Calculations on a single oxygen vacancy near the interface between (100)-oriented orthorhombic HfO$_2$ and the amorphous Al$_2$O$_3$ beneath it (2.1 Å into orthorhombic HfO$_2$ from interface 2, site bonded to 3 Hf) with r2SCAN (remark: one site in one model; a metastable level in HSE06; the same calculation in HSE06 missed its lab check) yield a transition level above valence band of orthorhombic HfO2 (0/-1) of 4.52 eV and a transition level above valence band of orthorhombic HfO2 (-1/-2) of 4.34 eV.
With TASK, we obtain for a single oxygen vacancy near the interface between (100)-oriented orthorhombic HfO$_2$ and the amorphous SiO$_2$ beneath it (1.8 Å into orthorhombic HfO$_2$ from interface 2, site bonded to 3 Hf) (remark: one site in one model; not converged with the cell's size; the same calculation in HSE06 missed its lab check) a transition level above valence band of orthorhombic HfO2 (+2/+1) of 3.57 eV, a transition level above valence band of orthorhombic HfO2 (+1/0) of 3.65 eV and a transition level above valence band of orthorhombic HfO2 (0/-2) of 4.65 eV.